Calculated properties

## SiO2(101) surface (α-cristobalite) bearing 4.9 OH/nm² as single silanols, reaction O-GaMe2* + O3 → O-GaMe(OOOMe)* (oxidant's insertion; following O-H* + GaMe3 → O-GaMe2* + CH4; the grafted Ga is bonded to one O and one OH of the surface), 1.63 nm² cell
rev-vdW-DF2//r2SCAN+rVV10 results
remark: not checked against measurements; a higher saddle may lie on the way; a lower path may exist; its electronic state is in doubt; one determinant describes ozone poorly; the saddle covers only a later part of the step; the saddle may be that of another motion
activation barrier (from the start of the path): 0.00 eV
transition-state energy (relative to the separated reactants): -0.30 eV